Simulation summary

- monoclinic Ga2AlPAs2 in Cm, no. 8, point defect Cd_{Al}, doped with 25% cadmium, biaxially strained by -1% in the ordered crystal's own (001) plane: DFT-PBEsol calculated maximum bandgap in the neighbourhood of the Fermi energy 0.846 eV, calculated E_gap (HOMO-LUMO) 0.000 eV